Calculated properties

Task: estimate the result of a mean-field microkinetic model on rev-vdW-DF2 (worse than guessing on published processes) for thermal ALD of MoSi2 on Si-terminated hexagonal MoSi2(10-11) from Mo((CH3)3CN)2(N(CH3)2)2, then SiH3N(CH3)2 (doses: 10 Pa for 2 s then 100 Pa for 10 s, with 5 s purges) (remark: this model missed its lab check; growth from the precursor alone may be false; the model has no sink for the precursor's carbon, so any that stays limits growth; saturation is unsure, as dense layers rebuild the surface; self-limited growth, off the film's composition, with solid Si3N4 favoured; not yet steady).
Answer: net number of Mo atoms deposited per unit area per cycle at 300 °C 0.67 atoms/nm² and net number of Si atoms deposited per unit area per cycle at 300 °C 0.00 atoms/nm²